Calculated properties

Crystal  Symmetry  Case  Theory  Result
Cr2InB2  Cmmm  +3% uniaxial strain along [010]  r²SCAN  maximum first-shell In–neighbour separation r_max 2.934 Å; average lateral strain -0.649 %
ordered Ti0.25Hf0.25Zr0.5  P4/mmm  -  r²SCAN  ρ(300 K) 42.4 uOhm cm